Simulation summary

wurtzite GaN in P6₃mc, No. 186, defect pair of a substitutional arsenic impurity at the nitrogen site and a substitutional iron impurity at the gallium site, charge +2, spin 5/2, about Cs symmetry, nucleus: Ga with 4 N at 1.91 to 1.98 Å, 2.78 Å from the atom with the most spin; PBEsol on HSE06 geometries (remark: a state with opposed spins is lower; not HSE06's ground state; not a gapped ground state in this method; the sign means little, as η is near 1); e²qQ/h for ⁶⁹Ga: -17.2 MHz
monoclinic Ga₂O₃, defect pair of a substitutional indium impurity at the gallium site and a substitutional sulfur impurity at the oxygen site, charge +1, spin 1/2, on the O site with 3 Ga at a mean 1.91 Å and the Ga site with 6 O at a mean 2.00 Å, about C1 symmetry, nucleus: Ga with 3 O at 1.81 to 1.83 Å and 1 S at 2.23 Å, 2.23 Å from the atom with the most spin; DFT-HSE06 (remark: this charge is never the stable one); e²qQ/h for ⁶⁹Ga: 31.0 MHz; quadrupolar asymmetry parameter ηQ: 0.36; integrated spin magnetization in the atom's Voronoi volume: 0.001 electrons; integrated s spin density inside the atomic PAW sphere: -0.002 electrons; p-orbital spin population in the atom's PAW sphere: -0.004 electrons; d-projected spin magnetization within the atom's PAW sphere: 0.002 electrons